Simulation summary

With PBEsol, we obtain for neutral antisite Nb on the W sublattice (NbW) (next to 8 W) in NbW3 (space group P4/mmm) (supercell of 32 atoms) an average outward displacement of the defect's nearest neighbors of 0.017 Å and a maximum displacement of a host atom from its unrelaxed position of 0.017 Å.